DFT-PBE run on (010)-oriented VTaO4 surface (Cmmm), t_film = 10.1 Å finished: mean density of states in a window of roughly ±0.2 eV centred on EF = 0.543 states/eV per atom, spin polarisation of the electronic states near the Fermi level = 95.50 %, maximum local spin moment = 1.731 μB
DFT-PBEsol run on TaNb3O8 (Cmmm), (100) surface, 3.5 Å film finished: mean density of states in a window of roughly ±0.2 eV centred on EF = 0.657 states/eV per atom